Compound, Symmetry, System, Theory, Remark, Lattice thermal conductivity at 200 K [W/(m K)], Lattice thermal conductivity at 400 K [W/(m K)], Lattice thermal conductivity at 600 K [W/(m K)]
3C-SiC, F-43m, "B on Si's site, charge -1, no free-carrier scattering, 1e20 defects/cm³", PBEsol (partly with r²SCAN force constants) + T-matrix and Boltzmann transport, the same calculation in r2SCAN missed its lab check on dopants that give free carriers; the defect's scattering is probably a little low, 689, 274, 173